cadmium mercury sulfide (Cd4HgS5) (Imm2), (001) biaxial strain, ε = +2% | HSE06+D3(BJ) (remark: doubtful: it includes the strain energy of another functional's geometry) | total energy per atom referenced to zero strain: 2.296 meV atom⁻¹
tin silicide (SnSi) (Pmma), -3% equibiaxial strain in (010), other strain components zero | MACE-MPA-0 (machine-learned potential) | total energy per atom referenced to zero strain: 22.79 meV atom⁻¹ | half-trace of the in-plane stress tensor (compression negative): -4.910 GPa
InGaAs2 (P3m1), +1.5% biaxial strain in the (11-20) plane, other dimensions held | DFT-PBEsol | total energy per atom referenced to zero strain: 4.766 meV atom⁻¹ | half-trace of the in-plane stress tensor (compression negative): 2.091 GPa
IMgPZn, freestanding sheet, uniaxial strain of +3% in the sheet plane, transverse to the shortest primitive vector | DFT (LDA) | total energy per atom referenced to zero strain: 5.521 meV atom⁻¹ | uniaxial membrane stress (negative in compression): 1.740 N/m
magnesium cadmium tin oxide (MgCdSn2O6) (Pmn21), (001) biaxial strain, ε = +0.75% | DFT-PBEsol | total energy per atom referenced to zero strain: 1.048 meV atom⁻¹ | half-trace of the in-plane stress tensor (compression negative): 2.175 GPa
MgCdSSe (R3m), -1.2% uniaxial strain along [0001] | DFT-PBEsol | total energy per atom referenced to zero strain: 0.764 meV atom⁻¹ | uniaxial stress σ (positive in tension): -0.740 GPa
cobalt nickel silicide (CoNiSi4) (R-3m), (0001) biaxial strain, ε = -2.4% | GFN1-xTB (tight binding) (remark: doubtful: it relaxed to a cell whose proportions differ from the given one's by over 8%) | total energy per atom referenced to zero strain: 1.079 meV atom⁻¹ | half-trace of the in-plane stress tensor (compression negative): 0.274 GPa
intermetallic LiMg2Pt (Fm-3m), (111) biaxial strain, ε = -1% | PET-OMAD-S (machine-learned potential) | total energy per atom referenced to zero strain: 1.665 meV atom⁻¹ | half-trace of the in-plane stress tensor (compression negative): -1.673 GPa
GeSi (P3m1), [1-100] axis strained uniaxially by -1.5% | Tersoff (force field) | total energy per atom referenced to zero strain: 2.193 meV atom⁻¹ | uniaxial stress σ (positive in tension): -2.187 GPa
rubidium sodium bismuth chloride (Rb2NaBiCl6) (P4/mmm), (001) biaxial strain, ε = -1% | PET-OMAD-S+D3(BJ) (machine-learned potential) | total energy per atom referenced to zero strain: 1.411 meV atom⁻¹ | half-trace of the in-plane stress tensor (compression negative): -0.759 GPa
BGaPSb (P3m1), (10-10) biaxial strain, ε = -1.6% | DFT (LDA) | total energy per atom referenced to zero strain: 7.370 meV atom⁻¹ | half-trace of the in-plane stress tensor (compression negative): -4.034 GPa
strontium zirconium titanium oxide (Sr2ZrTiO6) (P4/mcc), (001) biaxial strain, ε = +2% | rigid-ion Morse (force field) | total energy per atom referenced to zero strain: 9.433 meV atom⁻¹ | half-trace of the in-plane stress tensor (compression negative): 5.603 GPa
copper indium tungsten oxide (CuInW2O8) (P2), [001] axis strained uniaxially by +2% | DFT-PBEsol | total energy per atom referenced to zero strain: 2.309 meV atom⁻¹
A15 CoV3, (001) biaxial strain, ε = -0.8% | DFT-PBEsol | total energy per atom referenced to zero strain: 2.521 meV atom⁻¹ | half-trace of the in-plane stress tensor (compression negative): -4.079 GPa
trigonal Cr2K3NaO8, [0001] axis strained uniaxially by -1% | DFT-PBE | total energy per atom referenced to zero strain: 0.374 meV atom⁻¹ | uniaxial stress σ (positive in tension): -0.648 GPa
vacancy-ordered double perovskite Rb2SnBr6 (Fm-3m), -1.5% biaxial strain in the (110) plane | DFT (LDA) | total energy per atom referenced to zero strain: 2.057 meV atom⁻¹ | half-trace of the in-plane stress tensor (compression negative): -0.748 GPa